Simulation summary

Q: What does HSE06 hybrid DFT give for interstitial C (C_i) in β-Si3N4 in P63/m, hexagonal (charge +1, spin 1/2, about C1 symmetry, nucleus: N with 3 Si at 1.71 to 1.73 Å, 2.77 Å from the atom with the most spin)?
A: The ¹⁴N A-tensor eigenvalue of smallest magnitude is 4.88 MHz, the intermediate-magnitude principal value of the ¹⁴N hyperfine tensor is 4.94 MHz, the largest-magnitude principal component of the nitrogen-14 hyperfine interaction is 8.64 MHz and the part of the ¹⁴N hyperfine constant a_iso due to core-electron spin polarization is -0.99 MHz.

Q: What does HSE06 hybrid DFT give for an As-for-N substitution (AsN) in AlN (charge +1, spin 1/2, about C3v symmetry, nucleus: N with 4 Al at 1.85 to 1.90 Å, 3.1 Å from the atom with the most spin, mean of 3 alike)?
A: The ¹⁴N A-tensor eigenvalue of smallest magnitude is 4.74 MHz, the intermediate-magnitude principal value of the ¹⁴N hyperfine tensor is 4.79 MHz, the largest-magnitude principal component of the nitrogen-14 hyperfine interaction is 15.6 MHz and the part of the ¹⁴N hyperfine constant a_iso due to core-electron spin polarization is -3.46 MHz.

Q: What does HSE06 hybrid DFT give for a B-for-Ga substitution (BGa) in GaN (charge +1, spin 1/2, about C3v symmetry, nucleus: N with 4 Ga at 1.94 to 1.95 Å, 2.98 Å from the atom with the most spin, mean of 3 alike)?
A: The ¹⁴N A-tensor eigenvalue of smallest magnitude is 1.65 MHz, the intermediate-magnitude principal value of the ¹⁴N hyperfine tensor is 1.69 MHz, the largest-magnitude principal component of the nitrogen-14 hyperfine interaction is 9.02 MHz and the part of the ¹⁴N hyperfine constant a_iso due to core-electron spin polarization is -2.34 MHz.

Task: estimate the HSE06 hybrid DFT result for a C-for-N substitution next to a N vacancy (CN–VN) in sinoite (Si2N2O) (charge +3, spin 1/2, about C1 symmetry, nucleus: N with 3 Si at 1.64 to 1.76 Å, 2.88 Å from the atom with the most spin).
Answer: ¹⁴N A-tensor eigenvalue of smallest magnitude 4.30 MHz, intermediate-magnitude principal value of the ¹⁴N hyperfine tensor 4.44 MHz, largest-magnitude principal component of the nitrogen-14 hyperfine interaction 9.97 MHz and part of the ¹⁴N hyperfine constant a_iso due to core-electron spin polarization -1.61 MHz